r²SCAN+U run on trigonal CoPtAsO6 (P-31c) finished: elastic modulus c11 = 358 GPa, elastic modulus c12 = 159 GPa, elastic modulus c13 = 90.1 GPa, elastic modulus c33 = 181 GPa, elastic modulus c44 = 73.5 GPa, elastic modulus c15 = -15.2 GPa
r²SCAN+rVV10 shifted to the HSE06 gap run on tetragonal KGdTe4 (P4/nbm) finished: ordinary refractive index at 589 nm = 4.61, refractive index n_c at 589 nm = 2.53
DFT (r2SCAN) run on monoclinic FrLiCdO2 (C2/m) finished: energy above hull (E_hull) = 0.0 meV atom⁻¹, ρ = 6.86 g/cm³, SOC-corrected formation energy = -1.427 eV atom⁻¹
DFT (r2SCAN) run on MgIrZnSi (P-3m1) finished: Ir 5d orbital occupancy per atom = 8.4, centre of gravity of the occupied Ir 5d states with respect to the Fermi energy = -3.40 eV, Zn 3d orbital occupancy per atom = 10, centre of gravity of the occupied Zn 3d states with respect to the Fermi energy = -7.42 eV, Si 3p orbital occupancy per atom = 3.3, centre of gravity of the occupied Si 3p states with respect to the Fermi energy = -4.05 eV